{"compound": "Re2N", "space_group": "P63/mmc", "system": "species: O2", "method": "r²SCAN", "energy given off on taking up O2 [eV per molecule]": 4.80, "mass that the first step takes up as O2 [%]": 16.6}
{"compound": "Cu3Au-type InZr₃", "system": "species: O2", "method": "r2SCAN+rVV10", "energy given off on taking up O2 [eV per molecule]": 11.58, "mass that the first step takes up as O2 [%]": 2.7}
{"compound": "MnBaS₂", "space_group": "Pnma", "system": "species: O2", "method": "r²SCAN", "energy given off on taking up O2 [eV per molecule]": 4.86, "mass that the first step takes up as O2 [%]": 25.0}
{"compound": "Sc3HfN4", "space_group": "Cmmm", "system": "species: O2", "method": "r²SCAN", "energy given off on taking up O2 [eV per molecule]": 7.70, "mass that the first step takes up as O2 [%]": 1.7}